DFT results

Ag2ScAl (Fm-3m); RPBE (remark: not checked against measurements); Drude plasma frequency squared, (ħω_p,D)² 21.7 eV²
LiPt (P-6m2); PBEsol (remark: not checked against measurements); (ħω_p,a)² 64.0 eV²; c-axis Drude plasma energy squared 12.3 eV²
delta-Pd2Al3; PBEsol (remark: not checked against measurements); (ħω_p,a)² 38.5 eV²; c-axis Drude plasma energy squared 25.4 eV²
orthorhombic MoB; RPBE (remark: not checked against measurements); (ħω_p,a)² 35.0 eV²; square of the intraband plasma energy along the b axis 41.9 eV²; c-axis Drude plasma energy squared 53.0 eV²
Li2PdGa (F-43m); r2SCAN + SOC (remark: not checked against measurements); Drude plasma frequency squared, (ħω_p,D)² 57.3 eV²
half-Heusler MgPdSb (F-43m); r2SCAN + SOC (remark: not checked against measurements); Drude plasma frequency squared, (ħω_p,D)² 37.0 eV²
Ni2ZnGe (Fm-3m); PBEsol (remark: not checked against measurements); Drude plasma frequency squared, (ħω_p,D)² 46.0 eV²
LuPdIn (P-62m); r2SCAN (remark: not checked against measurements); (ħω_p,a)² 10.8 eV²; c-axis Drude plasma energy squared 29.7 eV²